Computed values

- low-density a-InGaZnO4 model with ρ = 5.24 g·cm⁻³, O atom (bonded to 1 Ga and 2 Zn at 1.82 to 1.96 Å), sample 3, generated by quenching, no defect introduced: HSE06 on r²SCAN geometries (remark: such values missed their lab check; a learned potential made the glass) ¹⁷O QCC (C_Q) 4.66 MHz
- (101) surface of α-cristobalite SiO2 with a single-silanol density of 4.9 nm⁻², C atom (in C8H19HfN2; bonded to H, N, C and Hf) of the adsorbed product of the step O-Hf(NEt2)3* → O-Hf(NEt2)(NEtCHMe)* + HNEt2 (earlier: Hf(NEt2)4 binds at O-H and loses NEt2 as HNEt2), coverage = 0.61/nm2: PBEsol ΔSCF on r²SCAN+rVV10 geometries (remark: not checked against measurements; the product may have lower forms) core-level C 1s binding-energy shift (relative to C bonded to 2 H, N and C in gaseous Hf(NEt2)4) -1.68 eV
- bare m-ZrO2(-111) surface, F atom (bonded to C; one of 5 alike) of intact adsorbed hexafluoroacetylacetone (enol), coverage = 0.75/nm2: r²SCAN ΔSCF on r²SCAN+rVV10 geometries (remark: not checked against measurements; at best metastable, as a reacted form is lower) F 1s binding energy shift relative to F bonded to C in gas-phase hexafluoroacetylacetone (1.34 Å from its heavy neighbor) -1.41 eV, initial-state part of the F 1s shift (relative to F bonded to C in gaseous Hhfac, 1.34 Å from its heavy neighbour) -0.29 eV, final-state (screening) part of the F 1s shift (relative to F bonded to C in gaseous Hhfac, 1.34 Å from its heavy neighbour) -1.12 eV
- clean (100) face of silicon with p(2×2)-ordered buckled dimers, band of the rock of CH3 bonded to Si (mixed with the antisymmetric Si-C stretch of CH3 bonded to Si; the 2nd highest in wavenumber of 3 such; 2 modes per cell) at the reacting site after the step SiMe3(NMe2) → SiMe3* + NMe2*, 1.2 nm² supercell: r²SCAN+rVV10 (remark: the product may have lower forms) intensity-weighted band center in the harmonic approximation 741 cm^-1
- baddeleyite-type hafnium(IV) oxide, Li interstitial, overall spin moment 0 μB when the defect charge is +1, 1 μB when it is 0: HSE06 + one-dimensional multiphonon theory (remark: one charge is never the lowest (negative U); from an extrapolated curve; near or past the s-wave limit, so it only shows fast capture; such values missed their lab check badly, and real capture can be far faster) direct non-radiative multiphonon capture cross-section for electrons at room temperature, defect initially in charge state +1 8.5e-14 cm², direct non-radiative multiphonon capture cross-section for electrons at 150 K, defect initially in charge state +1 7.5e-14 cm², direct non-radiative multiphonon capture cross-section for electrons at 450 K, defect initially in charge state +1 9.4e-14 cm², direct multiphonon rate coefficient for electron capture at room temperature into the defect with initial charge q = +1 7.9e-07 cm³/s, E_a of the electron capture cross section around 300 K, defect initially in charge state +1 0.01 eV
- amorphous In-Ga-Zn oxide (In:Ga:Zn = 2:1:3), In atom (neighbours O at 2.12, 2.13, 2.13, 2.16 and 2.18 Å; nearest metal Zn at 3.13 Å; 4.85 Å from the defect) at an O vacancy (charge +1; the missing O was bonded to 3 In and 1 Zn; nearest metals Zn at 1.9 Å, In at 2.1 Å, In at 2.6 Å, In at 2.6 Å and In at 3.2 Å): r2SCAN (remark: a learned potential made the glass; it may ionize in a larger cell; this form is never the stable one in HSE06) s contribution to the local spin moment in the PAW sphere 0.003 electrons, p-projected spin density integrated over the atomic PAW sphere 0.002 electrons, local d spin magnetization in the PAW sphere 0.001 electrons
- bare α-Al2O3(0001), surface O atom (bonded to 3 Al, and to W of the adsorbate; level with the adsorbate-free surface's top heavy atom; one of 2 alike) beside reacted WF6 (split into F4W (on Al and O) and 2 × F (on Al)), coverage 0.73 per nm²: r²SCAN+rVV10 (remark: other products may be lower) shortest O–Al bond 1.94 Å, longest O-Al bond distance 2.12 Å, surface–adsorbate O–W bond length 2.06 Å
- Y-doped wurtzite AlN with Y on 33.3% of cation sites, (0001) film, -3% biaxial strain, one Al32Y16N48 SQS: PBEsol (remark: the same calculation in r2SCAN+rVV10 missed its lab check) kt2 (electromechanical coupling) 6.2 %